Computed values

Compound	Symmetry	Method	Result
Ti2Nb2CN3	I4/mmm	GGA-PBEsol	mass density 6.914 g/cm^3; average nearest-neighbor distance ⟨d_NN⟩ 2.140 Å; lattice constant a 4.312 Å; c lattice constant 8.670 Å; mean interatomic distance between nitrogen and its 6 nearest neighbouring atoms 2.166 Å; mean interatomic distance between carbon and its 6 nearest neighbouring atoms 2.142 Å
In2Ga3AlAs3P3	Cm	GGA-PBEsol	mass density 4.709 g/cm^3; average nearest-neighbor distance ⟨d_NN⟩ 2.422 Å; lattice constant a 14.98 Å; unit cell dimension b 4.002 Å; c lattice constant 9.583 Å; angle β between the conventional lattice vectors a and c 105.9 deg
Ti2Zr4NbHfSi8	Pm, No. 6	GGA-PBE	mass density 5.947 g/cm^3; average nearest-neighbor distance ⟨d_NN⟩ 2.561 Å; lattice constant a 6.843 Å; unit cell dimension b 3.749 Å; c lattice constant 10.41 Å; angle β between the conventional lattice vectors a and c 90.30 deg
V2TiC3	Immm, No. 71	GGA-PBEsol	mass density 5.657 g/cm^3; average nearest-neighbor distance ⟨d_NN⟩ 2.076 Å; lattice constant a 2.950 Å; unit cell dimension b 4.180 Å; c lattice constant 8.847 Å; mean interatomic distance between titanium and its 6 nearest neighbouring atoms 2.103 Å
TiZrSr2O6	P4/mmm, No. 123	r²SCAN	mass density 5.190 g/cm^3; average nearest-neighbor distance ⟨d_NN⟩ 2.151 Å; lattice constant a 5.688 Å; c lattice constant 4.058 Å; mean interatomic distance between strontium and its 12 nearest neighbouring atoms 2.853 Å
Al5Co4Nb2Ti	Pm, No. 6	GGA-PBEsol	mass density 6.181 g/cm^3; average nearest-neighbor distance ⟨d_NN⟩ 2.554 Å; lattice constant a 5.366 Å; unit cell dimension b 3.730 Å; c lattice constant 8.529 Å; angle β between the conventional lattice vectors a and c 108.0 deg
GaB2Al3As6	P31m, No. 157	GGA-PBEsol	mass density 4.418 g/cm^3; average nearest-neighbor distance ⟨d_NN⟩ 2.235 Å; lattice constant a 6.531 Å; c lattice constant 6.326 Å; mean interatomic distance between gallium and its 4 nearest neighbouring atoms 2.530 Å; mean interatomic distance between boron and its 4 nearest neighbouring atoms 2.147 Å
PtPdCo2Si2Ge2	Pm	GGA-PBE	mass density 9.080 g/cm^3; average nearest-neighbor distance ⟨d_NN⟩ 2.360 Å; lattice constant a 5.381 Å; unit cell dimension b 3.490 Å; c lattice constant 6.047 Å; angle β between the conventional lattice vectors a and c 90.90 deg